Calculated properties

Compound, Symmetry, Case, Theory, Remark, Surface energy [J/m2]
Hf5C4N, C2/m, "(100) face, 18.7 Å film", HSE, doubtful: it includes the strain energy of another functional's geometry, 4.39
NiSi, Pmmn, "(100) surface, 8.8 Å film", DFT-LDA, doubtful: it includes the strain energy of another functional's geometry, 1.89
CdC4N2H4Cl2, C2/m, "(100) face, 17.3 Å film", MS-B86bl, doubtful: it includes the strain energy of another functional's geometry, -0.02
HfPt2Au intermetallic, P4/mmm, "(110) face, 7.3 Å film", MACE-MPA-0 (machine-learned potential), -, 1.14
Hg4ZnSe2Te3, R3m, "(11-20) face, 6.6 Å film", HISS, doubtful: it includes the strain energy of another functional's geometry, 0.17
Hg2ZnSe3, P3m1, "(11-20) surface, 10.5 Å film", PET-MAD-S 1.6 (machine-learned potential), -, 0.23
strontium orthosilicate, Fddd, "(010) face, 5.1 Å film", r²SCAN, -, 0.71
HfNbN2 (hafnium niobium nitride), Pbcm, "(110) face, 8.0 Å film", BEEF-vdW, doubtful: it includes the strain energy of another functional's geometry, 2.43
RuPt5Pd4, P4/mmm, "(101) surface, 10.8 Å film", GGA-PBEsol, -, 2.29
Ir3Co intermetallic, R-3m, "(11-20) face, 6.7 Å film", BEEF-vdW, doubtful: it includes the strain energy of another functional's geometry, 2.77
Cs3H2F, Immm, "(001) surface, 19.6 Å film", BLYP, -, 0.20
VSnO4, I41md, "(110) surface, 13.9 Å film", r2SCAN+D3(BJ)-ATM, -, 1.21
ZrNb2C3, Immm, "(010) surface, 4.5 Å film", optB88-vdW, doubtful: it includes the strain energy of another functional's geometry, 1.92
perovskite SrIrO3, -, "(001) face, 11.0 Å film", r²SCAN, -, 1.20
Ca5Au4Ge (calcium gold germanide), P4/mmm, "(110) face, 10.0 Å film", HSE, doubtful: it includes the strain energy of another functional's geometry, 0.62
TiPt8 intermetallic, I4/mmm, "(100) face, 8.3 Å film", MEAM (force field), -, 2.29